Computed values

We ran GGA-PBE on a sheet of SnTe and found that its valence band maximum below the vacuum level is 4.15 eV.
We ran PET-OMAD-S+D3(BJ) (machine-learned potential) on Cd2AsCl (P3m1) (+2.4% biaxial strain in the (0001) plane, other dimensions held) and found that its lowest optical-branch frequency at the BZ center (negative for an imaginary mode) is 23.33 cm^-1.
When rhombohedral GaIn3S6 (R3) (biaxial ε∥ = -3%, (0001) plane) is calculated with r²SCAN, the harmonic average of the effective mass of holes over crystal directions is 0.604 mₑ, the energy difference ΔE with respect to the unstrained lattice is 20.81 meV atom⁻¹ and the average in-plane stress (tensile positive) is -5.447 GPa.
We ran GGA-PBEsol on trigonal CMoNNb (P3m1) (under uniaxial strain of +1.5% in the [0001] direction, other dimensions fixed) and found that its DOS within ~0.2 eV of EF is 0.372 states/eV per atom, its Fermi-surface average of vF is 3.301 10⁵ m/s, its energy difference ΔE with respect to the unstrained lattice is 4.314 meV atom⁻¹ and its uniaxial stress (tension positive) is 9.509 GPa.
We ran GGA-PBE on rhombohedral AsBInSb (R3m) (remark: without LO-TO splitting) and found that its highest-frequency Γ mode without LO–TO splitting is 581 cm^-1.
When tetragonal FeNaS2 (P41212) is calculated with GGA-PBEsol, the ΔHf is -0.66 eV/atom.
When monoclinic CdIn4Se8Zn (C2) (+0.5% axial strain in the [001] direction) is calculated with LDA, the harmonic average of the effective mass of holes over crystal directions is 0.250 mₑ.
We ran GGA-PBEsol on ZnGeAs2 (P-4m2) (remark: doubtful: it includes the strain energy of another functional's geometry) and found that its ΔE (vs. I-42d phase) is 25.31 meV atom⁻¹.
When rhombohedral Al3Pt2 (R-3m) (in the unit cell of Al3Ni2) is calculated with GGA-PBE (remark: doubtful), the DOS within ~0.2 eV of EF is 0.436 states/eV per atom.
When wurtzite indium monoantimonide (P63mc) (biaxial ε∥ = -1%, (11-20) plane) is calculated with r²SCAN, the calculated bandgap is 0.00 eV. In experiments on unstrained InSb (zincblende, F-43m), the band gap is 0.17 eV (300 K).
We ran PET-OMat-S (machine-learned potential) on orthorhombic CdInNiZr2 (Cmmm) and found that its lowest optical-branch frequency at the BZ center (negative for an imaginary mode) is 66.31 cm^-1.
We ran SevenNet-l3i5 (machine-learned potential) on Ti4W2AlSn (R-3m) and found that its V/N is 16.7 Å3/atom.
When corundum-type diindium trioxide (R-3c) (biaxial ε∥ = -1.6%, (0001) plane) is calculated with PBE+D3 (remark: doubtful), the harmonic average of the effective mass of holes over crystal directions is 1.370 mₑ.
When orthorhombic AsCa3P (Pmm2) is calculated with SevenNet-l3i5 (machine-learned potential), the V/N is 32.6 Å3/atom.
When cubic In2LiRh (Fm-3m) is calculated with GGA-PBE, the bulk elastic modulus is 91 GPa.
When a sheet of Sb2Se2Te (+1.5% biaxial strain in its plane) is calculated with MACE-MPA-0 (machine-learned potential), the energy difference ΔE with respect to the unstrained lattice is 2.778 meV atom⁻¹ and the average in-plane stress σ2D (+ tensile, − compressive) is 0.953 N/m.